We ran PET-MAD-S 1.6 (machine-learned potential) on Li5Zn [P-62m] and found that its bulk modulus is 21 GPa. We ran SevenNet-0 (machine-learned potential) on ordered Sc0.6In0.4N [R-3m] and found that its bulk modulus is 172 GPa.